Q: What does r2SCAN give for Hg4PbTe3Se2 (space group C2/m)?
A: The Hg-site bond length averaged over the 6 nearest neighbours is 3.006 Å.